Simulation summary

* rhombohedral Mg₄Sb₂S (space group R3m, rhombohedral): r2SCAN magnetic moment per atom 0.0 Bohr magnetons per atom